formula	space group	case	method	remark	result
clean Ru(0001) surface	-	Si atom (bonded to 4 O) of intact adsorbed Si(OEt)4, surface coverage 0.99 nm⁻²	r²SCAN+rVV10	-	shortest bond length Si-O 1.63 Å; longest bond length Si-O 1.64 Å; height above the adsorbate-free surface's top heavy atom 2.9 Å
low quartz (silicon dioxide)	-	Li in an interstitial position (Li_i), charge 0, spin 1/2, about C1 symmetry, nucleus: O with 2 Si at 1.60 to 1.65 Å, 1.65 Å from the atom with the most spin	DD-PBE0 on HSE06 geometries	this charge is never the stable one; its structure isn't quite that of the measured centre	isotropic ¹⁷O hyperfine coupling a -67.5 MHz; axial ¹⁷O hyperfine coupling b (A∥ = a + 2b) -3.40 MHz; quadrupole coupling eQVzz/h of ¹⁷O -5.94 MHz; net spin on the atom (in its Voronoi cell) 0.032 electrons
tetragonal (P42/nmc) Hf0.5Zr0.5O2 with Sc on 6.25% of the cation sites and compensating vacancies on 1.56% of the O sites	-	clamped to the polar phase's (111) plane at +2% biaxial strain, in its own lowest orientation, one quasi-random Hf15Zr15Sc2O63 cell	GGA-PBEsol	the same calculation in r2SCAN+rVV10 missed its lab check; the tetragonal cell is distorted, and is tetragonal only on average	energy relative to the polar Pca21 film 14.0 meV per formula unit
amorphous InGaZnO4 of low density (4.75 g/cm³)	-	In atom (bonded to 5 O at 2.05 to 2.20 Å), defect-free, quenched sample 7	LAK on r²SCAN geometries	such values missed their lab check, which had only other elements; a learned potential made the glass	quadrupole coupling C_Q of ¹¹⁵In 357 MHz
amorphous Ga2O3	-	O atom (of a hydroxyl; neighbours Ga at 1.96 Å (which has 4 O), Ga at 2.15 Å (6 O), Ga at 2.25 Å (5 O); H at 0.979 Å; 0.98 Å from the defect) at interstitial H (charge +1; as a hydroxyl; nearest metals Ga at 2.5 Å, Ga at 2.7 Å, Ga at 2.8 Å, Ga at 2.8 Å and Ga at 2.8 Å)	r²SCAN ΔSCF	a learned potential made the glass; without the cell's charged background, about 0.2 eV higher per unit of positive charge	core-level O 1s binding-energy shift (relative to its element's mean in the defect-free film) 1.76 eV
titanium trialuminide	I4/mmm, tetragonal	Hf atom occupying an Al lattice site (Hf_Al), lowest-energy inequivalent site	r²SCAN	not checked against measurements	solution energy (against bulk Hf and bulk Al) 0.54 eV
amorphous ternary oxide containing indium and zinc in a mole ratio of 1 to 5	-	Zn atom (neighbours O at 1.92, 1.95 and 1.96 Å; H at 1.72 Å; nearest metal Zn at 2.84 Å; 1.72 Å from the defect) at interstitial H (charge 0; as H on metal; nearest metals Zn at 1.7 Å, Zn at 1.7 Å, Zn at 2.5 Å, Zn at 2.9 Å and Zn at 3.0 Å)	LAK on r²SCAN geometries	a learned potential made the glass; the structure isn't a minimum in HSE06; this form is never the stable one in HSE06	net s spin on the atom (in its PAW sphere) -0.006 electrons; net p spin on the atom (in its PAW sphere) 0.009 electrons; net d spin on the atom (in its PAW sphere) 0.047 electrons
vapor-phase CrO2(NH2)2 splitting into neutral CrO2(NH2) and NH2 fragments	-	-	PBE0-D3(BJ)//ωB97X-D3(BJ)	not checked against measurements; the double hybrid and the other functionals disagree; a structure keeps a stray imaginary mode	bond dissociation energy at 0 K 2.57 eV
PtAl	P213, cubic	unsupported (100) film with a thickness of 1.22 nm, made, at 300 K, transport along the less conducting in-plane <100> axis, 10 atomic layers thick, two Al/Pt surfaces each cut 0.92 Å above the adjacent Al/Pt layer	RPBE on rescaled r²SCAN geometries	not checked against measurements	ballistic conductance per width 5.10 G₀/nm; ballistic conductance per cross-sectional area 0.320 ×10¹⁵ S/m²; ratio to the bulk's ballistic conductance per area 1.38; ratio to the bulk's conductivity (at the same constant relaxation time) 1.40
CoI on the Co/Si-terminated (100) surface of CoSi	-	-	RPBE//rev-vdW-DF2	the same calculation in rev-vdW-DF2 missed its lab check	formation energy (against Co(s), HI(g) and H2(g)) -0.92 eV
gaseous LaCl3(NCMe)	-	name: (acetonitrile)trichlorolanthanum	binary-encounter-Bethe (BEB) theory on Hartree-Fock orbitals with an ωB97M-V threshold	not checked against measurements; Hartree-Fock's electronic state may differ from DFT's	electron-impact ionization rate coefficient (Maxwellian electrons, kT = 2 eV) 5.4e-16 m³/s; electron-impact ionization rate coefficient (Maxwellian electrons, kT = 3 eV) 4.6e-15 m³/s; electron-impact ionization rate coefficient (Maxwellian electrons, kT = 5 eV) 3e-14 m³/s; electron-impact ionization rate coefficient (Maxwellian electrons, kT = 10 eV) 1.5e-13 m³/s
the reaction CHCHCHCC* → CHCHCH* + C2* on Ni-terminated δ-Ni2Si(100) (axes b < a < c)	-	-	harmonic transition-state theory on r²SCAN+rVV10//rev-vdW-DF2	the same calculation in rev-vdW-DF2 missed its lab check on barriers	log10 of the forward rate constant in s⁻¹ (200 °C) -1.8; log10 of the forward rate constant in s⁻¹ (300 °C) 0.8; log10 of the forward rate constant in s⁻¹ (400 °C) 2.7; log10 of the backward rate constant in s⁻¹ (300 °C, per site at unit coverages) 2.8